Fm-3m InTe(110) on Pmmm KAuO2(011) by r2SCAN+rVV10 => shortest interfacial contact distance 2.31 Å, interface dipole Δ 0.799 eV
CsCl-type TiRe (110)/tetragonal AgInSe$_{2}$ (101) Schottky contact, coincidence cell 2 by r2SCAN+rVV10 with HSE06 band edges (remark: this method failed a lab check: a barrier's change between two metals on one substrate) => n-type barrier height -0.216 eV, p-type barrier height 1.10 eV
TiSi$_{2}$ (021) (Cmcm)/orthorhombic Sb$_{2}$Se$_{3}$ (101) junction by r2SCAN+rVV10 (remark: this method failed a lab check: work of separation) => ideal work of separation 1.01 J m⁻²
hexagonal zinc scandium nitride ZnSc$_{3}$N$_{2}$ [P6$_{3}$/mmc] by DFT (r2SCAN) => atomic volume 14.3 Å³ per atom
monoclinic Be$_{2}$Si$_{2}$AsP$_{3}$ [C2] by an estimate of the branch point (r2SCAN) => E$_{CNL}$ − E$_{V}$ 0.36 eV
rhombohedral Ba$_{3}$As$_{2}$O$_{8}$ (01-12)/cubic SrTiO$_{3}$ (110) junction by r2SCAN+rVV10 => ideal work of separation 1.13 J m⁻², shortest interfacial contact distance 2.40 Å, interface dipole Δ -0.954 eV
cubic Ca$_{3}$BiN (110)/trigonal SiO$_{2}$ (01-11) heterostructure by r2SCAN+rVV10 with HSE06 band edges => valence-band offset (Ca$_{3}$BiN minus SiO$_{2}$) 5.44 eV, conduction-band offset (Ca$_{3}$BiN minus SiO$_{2}$) -1.72 eV
face-centered cubic Au (110)/cubic MnO (100) junction by r2SCAN+rVV10 (remark: this method failed a lab check: work of separation) => ideal work of separation 1.28 J m⁻²
Sn (100) coating on KBr (001) by r2SCAN+rVV10 => vertical distance across the interface 3.57 Å
Fm-3m PbS(110) on P4mm PbTiO3(100), fit 2 by r2SCAN+rVV10 => ideal work of separation 0.871 J m⁻², shortest interfacial contact distance 2.52 Å, interface dipole Δ -0.0451 eV
monolayer PtTe2 on Sc(10-10) by r2SCAN+rVV10 (remark: the sheet didn't stay whole) => work of separation without relaxation 3.77 J m⁻², out-of-plane spacing between the 2D layer and the electrode 1.56 Å, work function Φ of the contact 3.66 eV, VL shift on addition of the two-dimensional layer 1.25 eV
orthorhombic CuTe (001)/orthorhombic Rb$_{2}$S$_{5}$ (001) junction by r2SCAN+rVV10 => shortest interfacial contact distance 3.53 Å, interface dipole Δ 0.322 eV
tetragonal BaO$_{2}$ (001)/cubic BaSnO$_{3}$ (100) junction by r2SCAN+rVV10 => ideal work of separation 0.716 J m⁻², shortest interfacial contact distance 2.50 Å, interface dipole Δ -0.769 eV
β-In0.25Ga1.75O3/β-Al0.75In0.5Ga0.75O3 on β-In0.25Ga1.75O3(010) by a dielectric-dependent hybrid + SOC => conduction-band offset (β-Al$_{0.75}$In$_{0.5}$Ga$_{0.75}$O$_{3}$ minus β-In$_{0.25}$Ga$_{1.75}$O$_{3}$) 0.240 eV, calculated E$_{g}$(β-In$_{0.25}$Ga$_{1.75}$O$_{3}$) 4.75 eV, calculated E$_{g}$(β-Al$_{0.75}$In$_{0.5}$Ga$_{0.75}$O$_{3}$) 4.94 eV
vertical MoTe$_{2}$/WTe$_{2}$ heterostructure of monolayers by r2SCAN+rVV10 => interface binding energy 17.1 meV/Å², d$_{interlayer}$ 3.90 Å, interface dipole Δ 0.0470 eV
tetragonal Si$_{3}$Ge (112) [diamond structure (110)]/tetragonal CdZnTe$_{2}$ (100) [zincblende (110)] junction by r2SCAN+rVV10 => ideal work of separation 1.21 J m⁻², shortest interfacial contact distance 2.32 Å, interface dipole Δ 0.539 eV